Calculations on monoclinic Mg$_{2}$RhAlIn$_{2}$ [C2/m, No. 12] with DFT-r2SCAN yield a density of states within about 0.4 eV of the Fermi level of 0.343 states/eV per atom and a highest zone-centre vibration of the computed cell of 356.0 cm⁻¹. With DFT-HSE06, we obtain for La8AgAuAl2 [I4/mmm] (+1.5% shear strain between [100] and [001]) a density of states within about 0.4 eV of the Fermi level of 0.771 states/eV per atom, an energy relative to the unstrained cell of 0.628 meV/atom and a shear stress of 0.443 GPa. Calculations on triclinic Nb$_{2}$AgCl$_{12}$ [P$\bar{1}$, No. 2] with r2SCAN+D3(BJ)-ATM (remark: doubtful: the average over energy may be far from the value at the Fermi level itself, and can even change the other way) yield a density of states within about 0.4 eV of the Fermi level of 0.195 states/eV per atom. With DFT-HSE06, we obtain for MnOs2Al3 [Cmmm] a density of states within about 0.4 eV of the Fermi level of 0.206 states/eV per atom and a largest spin moment on one atom of 3.929 μB. With DFT-HSE06, we obtain for hexagonal TaPbSe$_{2}$ [P$\bar{6}$m2, No. 187] a density of states within about 0.4 eV of the Fermi level of 0.348 states/eV per atom and a highest zone-centre vibration of the computed cell of 284.0 cm⁻¹. With DFT-PBEsol, we obtain for La2YLuPSbBi2 [Pm] a density of states within about 0.4 eV of the Fermi level of 0.236 states/eV per atom, a shear modulus (Hill average) of 34.42 GPa, a Young's modulus (Hill average) of 87.30 GPa, a highest zone-centre vibration of the computed cell of 230.4 cm⁻¹, an energy of mixing from La2Y2PSbBi2 and La2Lu2PSbBi2 in the P2/m structure of -1.157 meV/atom and a Poisson's ratio (Hill average) of 0.268. Calculations on orthorhombic La$_{4}$Pt$_{2}$SiGe$_{5}$ [Fmm2, No. 42] with DFT-PBEsol yield a density of states within about 0.4 eV of the Fermi level of 0.475 states/eV per atom, a shear modulus (Hill average) of 51.72 GPa, a Young's modulus (Hill average) of 130.6 GPa, a highest zone-centre vibration of the computed cell of 355.8 cm⁻¹, an energy of mixing from La2PtGe3 and La2PtSi3 in the Pmm2 structure of 0.785 meV/atom and a Poisson's ratio (Hill average) of 0.263. Calculations on orthorhombic CaZn$_{2}$GaAl [F222, No. 22] with DFT-HSE06 yield a density of states within about 0.4 eV of the Fermi level of 0.286 states/eV per atom. With r2SCAN+SOC, we obtain for orthorhombic TiRh [Cmcm, No. 63] (at the lattice parameters of VRh) a density of states within about 0.4 eV of the Fermi level of 0.821 states/eV per atom. Calculations on cubic Au$_{4}$In$_{7}$Cu [P$\bar{4}$3m, No. 215] with DFT-PBEsol yield a density of states within about 0.4 eV of the Fermi level of 0.379 states/eV per atom. Calculations on YCu4Zn2 [I4/mmm] with AM05 yield a density of states within about 0.4 eV of the Fermi level of 0.422 states/eV per atom. With r2SCAN+D3(BJ)-ATM, we obtain for LuBiO2 [R-3m] a density of states within about 0.4 eV of the Fermi level of 0.161 states/eV per atom. Calculations on tetragonal Ti$_{3}$FeRh$_{2}$ [P4/mmm, No. 123] with DFT (LDA) yield a density of states within about 0.4 eV of the Fermi level of 0.960 states/eV per atom. Calculations on HfTiGa₂Sb₂ [Imma] with DFT-r2SCAN yield a density of states within about 0.4 eV of the Fermi level of 0.706 states/eV per atom, a highest zone-centre vibration of the computed cell of 226.6 cm⁻¹ and an energy of mixing from TiGaSb and HfGaSb in the P4/nmm structure of 15.53 meV/atom. With DFT (LDA), we obtain for Au3C [R-3m] a density of states within about 0.4 eV of the Fermi level of 0.453 states/eV per atom. Calculations on 1T-PtSe$_{2}$ [P$\bar{3}$m1, No. 164] with r2SCAN+D3(BJ) yield a density of states within about 0.4 eV of the Fermi level of 0.189 states/eV per atom. With DFT (LDA), we obtain for orthorhombic Ca$_{2}$Pt$_{3}$Au$_{3}$Al$_{4}$ [Cmmm, No. 65] (remark: doubtful) a density of states within about 0.4 eV of the Fermi level of 0.454 states/eV per atom. With HSE06+D3(BJ), we obtain for tetragonal Zr$_{4}$TeSe$_{3}$ [I4mm, No. 107] a density of states within about 0.4 eV of the Fermi level of 0.416 states/eV per atom, a highest zone-centre vibration of the computed cell of 259.0 cm⁻¹ and an energy of mixing from ZrTe and ZrSe in the P4/nmm structure of 27.60 meV/atom. With DFT-r2SCAN, we obtain for monoclinic C$_{2}$Si$_{3}$ [Cm, No. 8] a density of states within about 0.4 eV of the Fermi level of 0.206 states/eV per atom and a highest zone-centre vibration of the computed cell of 990.5 cm⁻¹. With HSEsol, we obtain for trigonal Nb$_{5}$VC$_{6}$ [P$\bar{3}$m1, No. 164] a density of states within about 0.4 eV of the Fermi level of 0.320 states/eV per atom. Calculations on Ti2MnIn [Cmmm] with BEEF-vdW yield a density of states within about 0.4 eV of the Fermi level of 0.651 states/eV per atom. With rVV10, we obtain for 1T-VSe2 [P-3m1] a density of states within about 0.4 eV of the Fermi level of 0.710 states/eV per atom, a spin polarisation near the Fermi level of 26.47 %, a highest zone-centre vibration of the computed cell of 309.0 cm⁻¹ and a largest spin moment on one atom of 0.811 μB. With DFT (LDA), we obtain for HfPd3Zn2 [P4/mmm] a density of states within about 0.4 eV of the Fermi level of 0.455 states/eV per atom. With DFT-PBEsol, we obtain for tetragonal Ca$_{10}$CuAg [I4/mmm, No. 139] (under biaxial strain of -1.2% in the (110) plane) a density of states within about 0.4 eV of the Fermi level of 1.024 states/eV per atom, an energy relative to the unstrained cell of 1.299 meV/atom and a mean in-plane stress, positive in tension of -0.571 GPa. Calculations on orthorhombic Ta$_{2}$NbV$_{3}$Mn$_{6}$ [Cmmm, No. 65] (under biaxial strain of +3% in the (010) plane) with HSE12 yield a density of states within about 0.4 eV of the Fermi level of 0.179 states/eV per atom, an energy relative to the unstrained cell of 32.60 meV/atom and a mean in-plane stress, positive in tension of 13.05 GPa. With DFT-PBEsol, we obtain for trigonal SrSi$_{2}$ [P$\bar{3}$m1, No. 164] a density of states within about 0.4 eV of the Fermi level of 0.258 states/eV per atom, a shear modulus (Hill average) of 37.11 GPa, a Young's modulus (Hill average) of 92.05 GPa, an elastic constant C11 of 137.0 GPa, an elastic constant C12 of 49.91 GPa and an elastic constant C13 of 32.10 GPa. With DFT-HSE06, we obtain for cubic La$_{3}$GaO [Pm$\bar{3}$m, No. 221] a density of states within about 0.4 eV of the Fermi level of 0.507 states/eV per atom. With AM05, we obtain for tetragonal HfTiNbN$_{3}$ [I4mm, No. 107] a density of states within about 0.4 eV of the Fermi level of 0.403 states/eV per atom. With DFT-r2SCAN, we obtain for monoclinic BaSrAu$_{4}$Ag$_{2}$Zn$_{4}$ [C2/m, No. 12] (at 1.5 GPa) a density of states within about 0.4 eV of the Fermi level of 0.346 states/eV per atom. Calculations on HfMo2PtS8 [C2/m] with DFT-HSE06 yield a density of states within about 0.4 eV of the Fermi level of 0.345 states/eV per atom. Calculations on orthorhombic MnIrPtAu [Pmmm, No. 47] with AM05 yield a density of states within about 0.4 eV of the Fermi level of 0.913 states/eV per atom and a largest spin moment on one atom of 3.609 μB. Calculations on rhombohedral FeNi$_{5}$Te$_{6}$ [R$\bar{3}$, No. 148] with DFT-r2SCAN (remark: doubtful) yield a density of states within about 0.4 eV of the Fermi level of 0.579 states/eV per atom, a spin polarisation near the Fermi level of -5.93 %, a highest zone-centre vibration of the computed cell of 183.2 cm⁻¹, a largest spin moment on one atom of 3.040 μB and an energy of mixing from FeTe and NiTe in the P63/mmc structure of 1.698 meV/atom.